{"formula": "K2SCl4Br2", "sg": "I4/mmm", "xc": "GGA-PBEsol", "hole mass (harmonic mean over directions) [m_e]": 1.284}
{"formula": "CrNbF₆", "sg": "P4/mmm", "case": "ferromagnetic", "xc": "optB88-vdW", "remark": "doubtful: the cell isn't fully relaxed", "density of states within about 0.2 eV of the Fermi level [states/eV per atom]": 0.419, "spin polarisation near the Fermi level [%]": -14.63, "largest spin moment on one atom [μB]": 3.104}